Calculated properties

1. bare Si(111), with adatoms and rest atoms (2×2), Cl atom (bonded to Si of the surface) of reacted ZrCl4 (split into Cl3Zr (on Si) and Cl (on Si)), coverage 0.65 per nm²: r²SCAN ΔSCF on r²SCAN+rVV10 geometries (remark: not checked against measurements; the real surface's full reconstruction is left out; other products may be lower) Cl 2p3/2 binding energy shift relative to Cl bonded to Zr in gas-phase ZrCl4 -2.07 eV, initial-state contribution to the chlorine 2p3/2 chemical shift from chlorine bonded to zirconium in ZrCl4 vapour -0.27 eV, electronic relaxation part of the chlorine 2p3/2 XPS shift, referenced to Cl attached to Zr in ZrCl4 vapour -1.80 eV
2. bare Ir(111), Cl atom (bonded to Ta) of intact adsorbed TaCl5, coverage 0.98 per nm²: r²SCAN ΔSCF on r²SCAN+rVV10 geometries (remark: not checked against measurements; a charge-transfer final state, so the main line may lie higher) ΔEB(Cl 2p3/2) + Φ(adsorbate-free surface), relative to the average over 5 Cl bonded to Ta in gaseous TaCl5 -2.51 eV, final-state (screening) part of the Cl 2p3/2 shift (relative to Cl bonded to Ta in gaseous TaCl5, a mean over 5 such atoms, after adding the adsorbate-free surface's work function) -1.97 eV
3. fluorinated m-HfO2(-111) at a coverage of 18.3 F atoms nm⁻², Cl atom (bonded to Ta, and to Hf of the surface) of intact adsorbed TaCl5, coverage 0.76 per nm²: PBEsol ΔSCF on r²SCAN+rVV10 geometries (remark: not checked against measurements; the surface is metastable, as it has a lower form; partly dissociated, with a bond stretched by over 18%; a bond of the surface opens) EB(Cl 2p3/2) minus mean EB of the 5 Cl bonded to Ta in gaseous TaCl5 0.11 eV
4. clean W(110), Cl atom (bonded to 3 W of the surface; one of 3 alike) of the adsorbed product of the step TiCl2* → TiCl* + Cl* (earlier: TiCl4 dissociates at its bond to Cl, then the fragment gives Cl to the face), coverage 0.88 per nm²: PBEsol ΔSCF on r²SCAN+rVV10 geometries (remark: not checked against measurements; the product may have lower forms) BE(Cl 2p3/2) + Φ(adsorbate-free surface) − BE(Cl 2p3/2, Cl bonded to Ti in TiCl4 gas) -1.47 eV
5. (111) surface of TiN with a full NH overlayer where the next nitrogen layer would lie, Cl atom (bonded to Hf; accepting 2 H bonds from N; one of 4 alike) of intact adsorbed HfCl4, coverage 1.08 per nm²: RPBE ΔSCF on r²SCAN+rVV10 geometries (remark: not checked against measurements; an idealized termination) BE(Cl 2p3/2) + Φ(adsorbate-free surface) − BE(Cl 2p3/2, Cl bonded to Hf in HfCl4 gas) -5.61 eV
6. clean Pd(111), Cl atom (in Cl4W; bonded to W) of the adsorbed product of the step WCl5 → WCl4* + Cl*, coverage 0.95 per nm²: PBEsol ΔSCF on r²SCAN+rVV10 geometries (remark: not checked against measurements; the product may have lower forms) BE(Cl 2p3/2) + Φ(adsorbate-free surface) − BE(Cl 2p3/2, Cl bonded to H in HCl gas) -3.84 eV
7. bare In0.5Ga0.5As(110) surface, Cl atom (bonded to Hf; one of 2 alike) of intact adsorbed HfCl4, coverage 0.69 per nm²: HSE06 ΔSCF on r²SCAN+rVV10 geometries (remark: not checked against measurements; the alloy is an ordered stand-in) Cl 2p3/2 binding energy shift relative to Cl bonded to Hf in gas-phase HfCl4 -2.54 eV
8. GaN(10-10), with one F on each top Ga and one H on each top N, Cl atom (in Cl2MoO2; bonded to Mo; one of 2 alike) of reacted MoO2Cl2 (turned into Cl2FMoO2 (with F from the slab, on F and Ga)), coverage 1.01 per nm²: HSE06 ΔSCF on r²SCAN+rVV10 geometries (remark: not checked against measurements; other products may be lower) Cl 2p3/2 binding energy shift relative to Cl bonded to Mo in gas-phase MoO2Cl2 -1.95 eV
9. Si0.5Ge0.5(100), with OH on each dimer's Si and H on its Ge, on alternate sides of the row, Cl atom (bonded to Hf; one of 4 alike) of intact adsorbed HfCl4, coverage 0.82 per nm²: PBEsol ΔSCF on r²SCAN+rVV10 geometries (remark: not checked against measurements; one random arrangement of the alloy) Cl 2p3/2 binding energy shift relative to Cl bonded to Hf in gas-phase HfCl4 -2.07 eV
10. bare GaAs(110) surface, Cl atom (in Cl3Ti; bonded to Ti; one of 3 alike) of the adsorbed product of the step TiCl4 → TiCl3* + Cl*, coverage 0.74 per nm²: r²SCAN ΔSCF on r²SCAN+rVV10 geometries (remark: not checked against measurements; the product may have lower forms; less sure, as electrons probably drifted into a level that the hole pulls down) Cl 2p3/2 binding energy shift relative to Cl bonded to Ti in gas-phase TiCl4 -1.65 eV, electronic relaxation part of the chlorine 2p3/2 XPS shift, referenced to Cl attached to Ti in TiCl4 vapour -1.97 eV
11. clean (101) face of TiO2 in the anatase structure, Cl atom (bonded to Zr, and to Ti of the surface; one of 3 alike) of intact adsorbed ZrCl4, coverage 0.86 per nm²: PBEsol ΔSCF on r²SCAN+rVV10 geometries (remark: not checked against measurements) Cl 2p3/2 binding energy shift relative to Cl bonded to Zr in gas-phase ZrCl4 -2.20 eV
12. AlN (10-10) face with all top aluminum sites singly occupied by OH and all top nitrogen sites singly occupied by hydrogen, Cl atom (bonded to B; accepting an H bond from O; one of 3 alike) of intact adsorbed BCl3, coverage 1.08 per nm²: r²SCAN ΔSCF on r²SCAN+rVV10 geometries (remark: not checked against measurements; the surface is metastable, as it has a lower form; a bond of the surface opens) Cl 2p3/2 binding energy shift relative to Cl bonded to B in gas-phase BCl3 -3.51 eV, initial-state contribution to the chlorine 2p3/2 chemical shift from chlorine bonded to boron in BCl3 vapour -2.13 eV, electronic relaxation part of the chlorine 2p3/2 XPS shift, referenced to Cl attached to B in BCl3 vapour -1.38 eV
13. half-monolayer (2×1) phase of O in triply coordinated sites on Mo(110), Cl atom (bonded to W; Cl-W 2.29 Å) of intact adsorbed WCl5, coverage 0.89 per nm²: r²SCAN ΔSCF on r²SCAN+rVV10 geometries (remark: not checked against measurements; partly dissociated, with a bond stretched by over 18%; at best metastable, as a reacted form is lower; may include a change of magnetic state) BE(Cl 2p3/2) + Φ(adsorbate-free surface) − BE(Cl 2p3/2, Cl bonded to H in HCl gas) -4.45 eV, Cl 2p3/2 BE shift due to final-state effects, referenced to Cl bound to H in HCl vapor (WF of the adsorbate-free surface added to the BE) -3.81 eV
14. clean Co(0001), Cl atom (bonded to Ta, and to 2 Co of the surface; one of 2 alike) of intact adsorbed TaCl5, coverage 1.19 per nm²: r²SCAN ΔSCF on r²SCAN+rVV10 geometries (remark: not checked against measurements) ΔEB(Cl 2p3/2) + Φ(adsorbate-free surface), relative to the average over 5 Cl bonded to Ta in gaseous TaCl5 -2.06 eV, initial-state part of the Cl 2p3/2 shift (relative to Cl bonded to Ta in gaseous TaCl5, a mean over 5 such atoms, after adding the adsorbate-free surface's work function) 0.52 eV, final-state (screening) part of the Cl 2p3/2 shift (relative to Cl bonded to Ta in gaseous TaCl5, a mean over 5 such atoms, after adding the adsorbate-free surface's work function) -2.58 eV
15. bare CoSi2(111), ending in a Si-Co-Si trilayer, Cl atom (bonded to Si of the surface) of reacted TaCl5 (split into Cl3Ta (on Co and Si), Cl (on Si) and Cl (on Co and Si)), coverage 0.91 per nm²: RPBE ΔSCF on r²SCAN+rVV10 geometries (remark: not checked against measurements; other products may be lower) ΔEB(Cl 2p3/2) + Φ(adsorbate-free surface), relative to the average over 5 Cl bonded to Ta in gaseous TaCl5 -2.41 eV
16. bare monoclinic ZrO2(-111), Cl atom (bonded to Cl, and to Zr of the surface) of intact adsorbed Cl2, coverage 0.75 per nm²: r²SCAN ΔSCF on r²SCAN+rVV10 geometries (remark: not checked against measurements; at best metastable, as a reacted form is lower; less sure, as electrons probably drifted into a level that the hole pulls down) Cl 2p3/2 core-level shift with respect to Cl bound to another Cl in gaseous Cl2 -1.83 eV, Cl 2p3/2 final-state shift with respect to Cl bound to Cl in gas-phase Cl2 -2.64 eV